DFT results

When Li2NpPuBr8 (P-1) is calculated with r2SCAN+rVV10, the atomic volume is 30.4 Å³ per atom.
When Cs2CuAs (Cmcm) is calculated with r2SCAN+rVV10, the atomic volume is 33.7 Å³ per atom.
When Cu2RhGe (Fmmm) is calculated with r2SCAN meta-GGA, the atomic volume is 12.8 Å³ per atom.
When La3CuAl (C2/m) is calculated with r2SCAN meta-GGA, the atomic volume is 28.2 Å³ per atom.